First-principles data

| Compound | Space group | Method | Remark | Energy of mixing from Ni3O4 and Cu3O4 in the Fd-3m structure [meV/atom] |
|---|---|---|---|---|
| orthorhombic Cu2NiO4 | Imma | PBE+U | doubtful: it includes the strain energy of another functional's geometry | -120.7 |